Simulation summary

a-InGaZnO4 (cooling rate 270 K/ps), O atom (bonded to 1 Ga and 2 Zn; 3.46 Å from the defect) at an O vacancy (charge +2; the missing O was bonded to 3 In and 1 Zn; nearest metals In at 1.8 Å, Zn at 2.2 Å, In at 2.4 Å, In at 2.6 Å and Zn at 3.3 Å) by DFT-r2SCAN (remark: not checked against measurements; a learned potential made the glass; includes a lasting rearrangement of the glass; without the cell's charged background, about 0.2 eV higher per unit of positive charge; with the core hole its sign may differ) => initial-state O 1s binding-energy shift (relative to its element's mean in the defect-free film) -0.24 eV, initial-state O 1s binding-energy shift (relative to the same atom without the defect) -0.06 eV